Calculated properties

formula & space group & system & functional & remark & result & experiment \\
\hline
Ru(C6H6)(chd) adsorbed on Ru(0001) precovered with 7.5 H per nm² & - & 1.59 nm² cell, chd: 1,3-cyclohexadiene & rev-vdW-DF2 & - & nearest surface Ru distance from adsorbate C 2.24 Å; longest Ru-C bond length in the adsorbate 2.32 Å; maximum C-C bond length within the adsorbate 1.54 Å & - \\
bare monoclinic WO3(001) & - & ordered monolayer of the carboxylic acid C12H24O3 (R-COOH → RCOO* + H*, R = 11-hydroxyundecyl, H* on a surface anion) & rev-vdW-DF2 & not checked against measurements; a small difference, which magnifies errors; at one density or more, protons moved, so the layer isn't quite the equation's product & ΔE$_{rxn}$ per additional molecule for a coverage change from 1.84 to 3.69 nm⁻² (exothermic if negative) -2.3 eV & - \\
Zr5AlPb3 & P63/mcm & r2SCAN structure & HSE & - & ⟨v$_F$⟩ 3.96 ×10⁵ m/s & - \\
thermal ALD of IrSi on Si-terminated IrSi(011) (axes b < a < c) from IrCl(CO)3, then Si3H8 & - & doses: 10 Pa for 2 s then 100 Pa for 10 s, with 5 s purges & a mean-field microkinetic model on r²SCAN+rVV10//rev-vdW-DF2 (worse than guessing on published processes) & this model missed its lab check; growth from the precursor alone may be false; the model has no sink for the precursor's carbon, so any that stays limits growth; some by-products' volatility is assumed; no growth of IrSi, with solid SiC favoured; that may be false, as this functional puts deposition too far uphill; not yet steady & net growth per cycle (GPC) of Ir at 200 °C 0.00 atoms/nm²; net growth per cycle (GPC) of Si at 200 °C 0.00 atoms/nm² & - \\
gas-phase reaction Zr(OMe)3(OiPr) → Zr(OH)(OMe)3 + propene & - & - & PBE0-D3(BJ) & - & imaginary frequency of the transition state (absolute value) 1802 1/cm; breaking C-H bond length in the transition state 1.309 Å; breaking O-C bond length in the transition state 2.023 Å; interatomic distance between oxygen and hydrogen in the transition state, for the bond that forms 1.349 Å & - \\
bare (010) surface of NiSi (space group Pnma, b < a and b < c) & - & surface Ni atom (bonded to 5 Si, and to Ta of the adsorbate; level with the adsorbate-free surface's top heavy atom) beside intact adsorbed TaCl5, adsorbed at an areal density of 0.89/nm² & PBEsol ΔSCF on r²SCAN+rVV10 geometries & its lab check passed, but had no case like this; the thin slab distorts; the surface is metastable, as it has a lower form; its calibration, in a metal, may not carry over; at best metastable, as a reacted form is lower & E$_B$(Ni 2p3/2) (E$_F$ = 0, calibrated to one experimental line) 853.52 eV & - \\
isolated system of one neutral hafnium atom and one neutral lead atom & - & lowest state identified, spin-unrestricted SCF & scalar-relativistic Hartree-Fock & unlike r2SCAN's & difference between the numbers of majority- and minority-spin electrons at 1.1 Å 4; difference between the numbers of majority- and minority-spin electrons at 1.3 Å 4; difference between the numbers of majority- and minority-spin electrons at 1.6 Å 2; difference between the numbers of majority- and minority-spin electrons at 2.2 Å 4; difference between the numbers of majority- and minority-spin electrons at 2.4 Å 4 & - \\
wurtzite AlN with Sc on 25% of the cation sites, with the dopants confined to every second basal plane & - & stress-free, Al36Sc12N48 cell, uniform polarization reversal through the layered hexagonal structure & r²SCAN+rVV10 & this method missed its lab check; real films switch at far lower fields & theoretical intrinsic coercivity from the steepest slope of the polarization-reversal path, forward 20.4 MV/cm; E$_c$,int from the path's maximum slope, backward direction 20.4 MV/cm & - \\
fluorinated α-Al2O3(0001), with 15.3 F per nm² & - & reaction Al(OCH3)2* + F* + Si(CH3)3(OCH3)(g) → Al(OCH3)3* + SiF(CH3)3(g) at a top Al atom (originally bonded to 3 O and 3 F), 1.37 nm² cell & r²SCAN+rVV10 & not checked against measurements; a state may be metastable & ligand-uptake reaction energy -0.06 eV & - \\
gas-phase reaction HfF(OH)3 → HfF(OH)2 + OH & - & - & PBE0-D3(BJ) & not checked against measurements & bond dissociation energy at 298 K (as an enthalpy) 527.3 kJ/mol; reaction entropy at a temperature of 298 K and a pressure of 1 bar 150 J/(mol K) & - \\
cubic scandium sesquioxide & - & - & r²SCAN+rVV10//rev-vdW-DF2 & not checked against measurements; counts from a magnetic state of an element, which rev-vdW-DF2 finds nonmagnetic & formation energy from the elements -3.92 eV atom⁻¹ & formation enthalpy = -1870 kJ/mol \\
capture of a free electron by vapor-phase Mo(C6H6)(CO)3 with dissociation to Mo(CO)3⁻ + C6H6 & - & - & ωB97M-V//ωB97X-D3(BJ) & not checked against measurements & 0 K thermochemical limit for the reaction 1.57 eV & - \\
α-cristobalite SiO2(101) with 4.9 single silanols per nm² & - & etch step (*O)3SnF + H2O(g) → (*O)2SnF(OH)···*OH (H2O adding across the Sn-O back bond; Sn in place of the reacting Si atom), 1.63 nm² cell & transition-state theory on HSE06-D3(BJ)//r²SCAN+rVV10 & r2SCAN+rVV10 missed its lab check on barriers & log10 of the forward rate per vacant site (s⁻¹) from the gas at a reactant partial pressure of 1 Torr and 250 °C 3.7; log10 of the forward rate per vacant site (s⁻¹) from the gas at a reactant partial pressure of 1 Torr and 600 °C 3.0; log₁₀ of the surface reaction rate constant k (s⁻¹) from the adsorbed state at 25 °C 3.3; log₁₀ of the surface reaction rate constant k (s⁻¹) from the adsorbed state at 250 °C 7.5; log₁₀ of the surface reaction rate constant k (s⁻¹) from the adsorbed state at 600 °C 9.7 & - \\
bare rutile SnO2(110) & - & ligand transfer O* + Hacac → O-H* + acac*, which hands acac to a top Sn atom (originally bonded to 5 O), 1.29 nm² cell & RPBE//r²SCAN+rVV10 & not checked against measurements; sensitive to the slab's thickness & initial-state adsorption energy E$_{ads}$ (negative values indicate binding) -0.22 eV; reaction energy from the separated reactants to the product -1.08 eV & - \\
3R-MoS2 & R3m & N on S's site, on the 3a site with 3 Mo neighbours at a mean 2.40 Å, with the pure elements as reservoirs & rev-vdW-DF2 with HSE06 band edges & not checked against measurements & formation energy ΔE$_f$ with the Fermi level at the center of the bandgap 1.50 eV; stable charge state q at midgap E$_F$ -1 e & - \\
c-elemental silicon & - & substitutional N next to substitutional Sn (N$_{Si}$–Sn$_{Si}$), charge +1, C3v symmetry, local vibrational mode: the only one, 2-fold degenerate & PBEsol at r²SCAN's lattice & may depend on the cell's size and k-points & harmonic vibrational frequency 520 1/cm & - \\
bare (111)-oriented iridium surface & - & Cl atom (in Cl3MoO; bonded to Mo) of reacted MoOCl4 (split into Cl3MoO (on Ir) and Cl (on Ir)), adsorbed at an areal density of 0.98/nm² & r²SCAN ΔSCF on r²SCAN+rVV10 geometries & not checked against measurements; other products may be lower & Cl 2p3/2 CLS in the initial-state approximation, relative to Cl bonded to Mo in gas-phase MoOCl$_4$, after addition of the adsorbate-free slab's work function -0.29 eV & - \\
gaseous AsO2Br & - & name: bromodioxoarsenic & ωB97M-V//ωB97X-D3(BJ) & - & oxygen 2p content of the orbital containing the added electron in the relaxed negative ion 44 %; bromine 4p content of the orbital containing the added electron in the relaxed negative ion 18 %; arsenic 4s content of the orbital containing the added electron in the relaxed negative ion 18 %; arsenic 4p content of the orbital containing the added electron in the relaxed negative ion 16 %; excess-electron MO fraction outside the free atoms' occupied AO shells (optimized anion) 5 %; excess-electron orbital RMS radius (optimised anion) 2.0 Å & - \\
In$_2$O$_3$ in the amorphous phase & - & O atom (bonded to 4 In; 3.41 Å from the defect) at interstitial H (charge -1; as a hydroxyl; nearest metals In at 2.6 Å, In at 2.7 Å, In at 2.7 Å, In at 3.2 Å and In at 3.2 Å) & r²SCAN & not checked against measurements; a learned potential made the glass; it may ionize in a larger cell; metals trap two of the electrons, and in HSE06 such forms are almost never as stable as charge +1; includes a lasting rearrangement of the glass; without the cell's charged background, about 0.2 eV higher per unit of positive charge; with the core hole its sign may differ & O 1s XPS binding energy shift (initial-state approximation) referenced to the mean of all O sites in the defect-free film -0.10 eV; initial-state O 1s core-level binding energy shift relative to the same atom in the defect-free structure 0.00 eV & - \\
cubic diamond (carbon) & - & vacancy next to a H interstitial defect (V$_{C}$–H$_{i}$), charge 0, spin 3/2, about C3v symmetry, nucleus: C with 4 C at 1.53 to 1.55 Å, 2.39 Å from the atom with the most spin, mean of 9 alike & HSE & a state with opposed spins is lower; not HSE06's ground state & isotropic HFCC for ¹³C 12.0 MHz; b(¹³C) (where A∥ = a + 2b) 1.91 MHz; Voronoi atomic spin population ρ 0.043 electrons; s-orbital spin population in the atom's PAW sphere 0.006 electrons; N$_p$↑ − N$_p$↓ in the atom's PAW sphere 0.027 electrons & - \\
ScRuP & P-62m & - & r²SCAN & - & cell length a 6.538 Å; c 3.620 Å & - \\
gas-phase dissociative electron attachment e⁻ + InMe3(C2H4) → InMe2(C2H4)⁻ + CH3 & - & - & r²SCAN-D4//ωB97X-D3(BJ) & not checked against measurements & 0 K thermochemical limit for the reaction 1.60 eV & - \\
gaseous LaCp2(iBu) & - & - & PBE0-D3(BJ) & - & min. d(La-C) (central atom–ligand) 2.485 Å; max. La-C bond length (central atom to ligand) 2.826 Å; IAO charge on the central La 1.08 e; q(La) of the central atom from Bader analysis 1.84 e & - \\
monoclinic hafnium(IV) oxide & - & P on the O site (P$_{O}$), net defect charge +5, phosphorus displaced on relaxation to a quasi-interstitial position by the empty threefold oxygen site & GGA-PBEsol & - & smallest eigenvalue of the on-site force-constant matrix of P 32.9 eV/Å²; on-site IFC of P (intermediate axis) 36.0 eV/Å²; on-site IFC of P (stiffest axis) 45.4 eV/Å² & - \\